Computed values

An ultrathin sheet of monoclinic NbW3S8 (Cm, monoclinic) (1L nanosheet) was studied in rev-vdW-DF2, where its cleavage energy equals 0.44 J/m2.

An ultrathin sheet of rhombohedral SnBiSbTe4 (R3m, rhombohedral) (1L nanosheet) was studied in rVV10, where its cleavage energy equals 0.43 J/m2.